Crystal	Symmetry	Functional	Remark	Result
BaAg3Sb2	P-3m1	r2SCAN+rVV10	-	intensity reflection coefficient at 450 nm 39 %; intensity reflection coefficient at 550 nm 38 %; intensity reflection coefficient at 633 nm 34 %; intensity reflection coefficient at 650 nm 32 %
VNi4Al3	P4/mmm	DFT (r2SCAN)	With all its spins parallel, the crystal lies 3.5 meV per spin above this order in r2SCAN, which is far less than in the model. So its spins don't follow the model, and none of these values can be relied on	mean combined spin moment of each V atom and the polarization it induces 0.71 Bohr magnetons
Cs3Ac3PuO8	R-3m	r2SCAN+U	-	number of 5p electrons per cesium atom in filled states 5.9; band center ε_5p − E_VBM of occupied Cs states -8.79 eV; number of 6d electrons per actinium atom in filled states 1.1; band center ε_6d − E_VBM of occupied Ac states -2.51 eV; number of 5f electrons per actinium atom in filled states 0.4; band center ε_5f − E_VBM of occupied Ac states -1.95 eV
V5Mo4Al	P4/mmm	DFT (r2SCAN)	-	width of the hyperbolic region 0.00 eV; average interband contribution to Im(ε) in the 800–2500 nm range 71
CaAl12	I4/mmm	DFT (r2SCAN)	-	optical dielectric constant (real part, 633 nm) -44; dielectric loss factor ε″ at 633 nm wavelength 31
Fe3Ni3B2	P21	DFT (r2SCAN)	-	ρ × λ (worst axis) 20.3 ×10⁻¹⁶ Ω m²; transport spin polarization 64 %
Ca5PbCl12	C2/m	r2SCAN+rVV10	-	mean net atomic charge of Ca from Bader analysis 1.60 e; mean net atomic charge of Pb from Bader analysis 1.32 e; mean net atomic charge of Cl from Bader analysis -0.78 e
Sr6RhBi2	P21/c	r2SCAN+rVV10	-	Fermi-level DOS including spin-orbit effects 0.22 per eV per atom
Ag3Sb4Te8	C2/m	r2SCAN+rVV10	-	calculated VBM–CBM gap 0.00 eV
Ta2WRu	Fm-3m	DFT (r2SCAN)	-	number of 5d electrons per tantalum atom in filled states 3.8; occupied Ta 5d band center relative to the Fermi level -3.08 eV; number of 5d electrons per tungsten atom in filled states 5.2; occupied W 5d band center relative to the Fermi level -2.51 eV; number of 4d electrons per ruthenium atom in filled states 7.2; occupied Ru 4d band center relative to the Fermi level -3.39 eV
BaZnGa3	I4mm	DFT (r2SCAN)	-	PDOS(EF) of barium 5d orbitals per eV per atom of Ba 0.43; PDOS(EF) of zinc 3d orbitals per eV per atom of Zn 0.013; PDOS(EF) of gallium 4s orbitals per eV per atom of Ga 0.062; PDOS(EF) of gallium 4p orbitals per eV per atom of Ga 0.38
ScRhPdGa	I-4m2	DFT (r2SCAN)	-	ρ × λ (worst axis) 46.0 ×10⁻¹⁶ Ω m²
CoPd2S4	Imma	DFT (r2SCAN)	-	stiffness matrix element C44 32.4 GPa; stiffness matrix element C55 36.3 GPa; stiffness matrix element C66 34.0 GPa
C14H14N2O4	P-1	r2SCAN+rVV10	-	average QTAIM atomic volume of C 8.9 Å3; average QTAIM atomic volume of H 5.1 Å3; average QTAIM atomic volume of O 17.2 Å3; average QTAIM atomic volume of N 14.1 Å3
Y2SnTe	R-3m	r2SCAN+rVV10	-	ρ × λ (worst axis) 65.8 ×10⁻¹⁶ Ω m²
La2ScAlO	P4/mmm	DFT (r2SCAN)	-	CIELAB lightness 78; colour parameter a* -1; CIE b* -2; metric chroma C*ab 2
CaFeTeO6	P-31c	r2SCAN+U	-	modulus of rigidity (G) 50.5 GPa; Young's modulus 131 GPa; Poisson's coefficient ν 0.30; calculated density 4.65 g/cc; incompressibility K 98.3 GPa; Ranganathan–Ostoja-Starzewski anisotropy index 0.81
BaRh2Si2	I4/mmm	DFT (r2SCAN)	-	bulk modulus B0 77 GPa
BaMnBr4	I41/amd	r2SCAN+U+rVV10	-	electron density-of-states effective mass 1.1 m₀; Nc at 300 K 2.9e+19 cm⁻³; energy of the next same-spin conduction band above the lowest conduction band 0.06 eV; effective mass of a hole (m*h) 4.0 m₀; density of states effective mass of holes 10 m₀; effective DOS Nv (T = 300 K) 8.5e+20 cm⁻³
Pd3Bi2	Ibam	DFT (r2SCAN)	-	average QTAIM atomic volume of Pd 18.7 Å3; average QTAIM atomic volume of Bi 23.6 Å3
LiTlTc2O8	C2/m	DFT (r2SCAN)	-	energy above the convex hull 10 meV atom⁻¹; cohesion energy 4.86 eV atom⁻¹; calculated density 4.44 g/cc; formation energy with SOC -1.602 eV atom⁻¹
Tl2Sn3Te4	C2/m	r2SCAN+rVV10	-	Vzz at the Tl nucleus -6.83 ×10²¹ V/m²; Tl quadrupolar asymmetry parameter ηQ 0.38
Pd14SbAs	Amm2	DFT (r2SCAN)	-	number of 4s electrons per arsenic atom in filled states 1.7; occupied As 4s band center relative to the Fermi level -11.62 eV; number of 4p electrons per arsenic atom in filled states 3.2; occupied As 4p band center relative to the Fermi level -4.93 eV
Cu4Zn5Al	C2/m	DFT (r2SCAN)	-	intensity reflection coefficient at 450 nm 61 %; intensity reflection coefficient at 550 nm 71 %; intensity reflection coefficient at 633 nm 77 %; intensity reflection coefficient at 650 nm 78 %
Nb2VCo9	P4/mmm	DFT (r2SCAN)	-	local magnetic moment on Nb -0.33 Bohr magnetons; local magnetic moment on V -1.12 Bohr magnetons
Cs2Rb2HgSb2	R-3m	r2SCAN+rVV10 shifted to the HSE06 gap	-	refractive index at 589 nm (E ⊥ c) 2.56; refractive index n in the crystallographic c direction at λ = 589 nm 4.36
NaTl2GaI4	P2/m	r2SCAN+rVV10	-	energy above the convex hull 60 meV atom⁻¹; cohesion energy 2.62 eV atom⁻¹; calculated density 5.55 g/cc; formation energy with SOC -0.732 eV atom⁻¹
LiGa(PO4)F	P-1	DFT (r2SCAN)	-	number of 2p electrons per oxygen atom in filled states 5.0; band center ε_2p − E_VBM of occupied O states -2.66 eV; number of 2p electrons per fluorine atom in filled states 5.6; band center ε_2p − E_VBM of occupied F states -3.97 eV
LaOsO5	C2/c	r2SCAN shifted to the HSE06 gap	-	n(0) 2.52; optical dielectric constant 6.33; real part of the complex refractive index at 589 nm 3.74; Δn(λ → ∞) 0.062; birefringence at a wavelength of 589 nm 1.453; lowest photon energy with direct absorption coefficient α_dir ≥ 1 μm⁻¹ 1.95 eV
RbH2I	Pmmn	r2SCAN+rVV10 shifted to the HSE06 gap	-	refractive index along the a axis at 589 nm 1.69; real part of the refractive index for E ∥ b at 589 nm 1.75; refractive index n in the crystallographic c direction at λ = 589 nm 1.71
C16H28Cl2Pt	P-1	r2SCAN+rVV10	-	mean net atomic charge of Pt from Bader analysis 0.56 e; mean net atomic charge of C from Bader analysis -0.01 e; mean net atomic charge of H from Bader analysis 0.02 e; mean net atomic charge of Cl from Bader analysis -0.51 e
SrGa2P2	P2/m	DFT (r2SCAN)	-	stiffness matrix element C44 33.7 GPa; stiffness matrix element C55 41.9 GPa; stiffness matrix element C66 68.9 GPa; stiffness matrix element C15 2.1 GPa; stiffness matrix element C25 6.0 GPa; stiffness matrix element C35 5.1 GPa